Calculated properties

r2SCAN predicts that the (0001) surface of AlV3O6 (R-3) has a surface energy of 1.4 J/m².

r2SCAN gives AgHg2GaSe4 (103) (I-4, No. 82) a surface energy of 0.3 J/m².

r2SCAN gives Li3NbSe4 (210) (Pna21, No. 33) a surface energy of 0.2 J/m².

r2SCAN predicts that TiTaFeCoAs2 (010) (Pmm2, No. 25) (ISPIN = 1) (remark: may be polar) has a surface energy of 2.2 J/m².

r2SCAN gives Ho2ScHfRe6Os2 (10-10) (P3m1, No. 156) a surface energy of 2.5 J/m².

r2SCAN+U+rVV10 predicts that Y2Cu2O5 (102) (Pna21, No. 33) (remark: may be polar) has a surface energy of 1.4 J/m².

r2SCAN predicts that ZrTa2C (110) (Cmmm, No. 65) has a surface energy of 2.7 J/m².

r2SCAN predicts that NaInS2 (10-17) (R-3m, No. 166) has a surface energy of 0.4 J/m².